1. CaIr4Zn8 (space group I4/mmm): r²SCAN lattice parameter along the a axis 8.546 Å, unit cell dimension c 5.576 Å
2. barium tin oxide (BaSn2O3) (space group C2/c, monoclinic), (110) surface, 10.0 Å film: HSE CBM depth below vacuum 2.49 eV